{"compound": "gaseous GeHF2Cl", "system": "name: chlorodifluorogermane", "method": "ωB97X-D3(BJ)", "θ(F–Ge–H) [degrees]": 111}
{"compound": "gaseous GeHFCl2", "system": "name: dichlorofluorogermane", "method": "ωB97X-D3(BJ)", "θ(F–Ge–H) [degrees]": 109}